formula	symmetry	functional	volume [Å^3/atom]
tetragonal RbFe₂As₂	I4/mmm, #139	r2SCAN	23
monoclinic Na₅CoO₄F₂	C2/c, #15	r2SCAN	13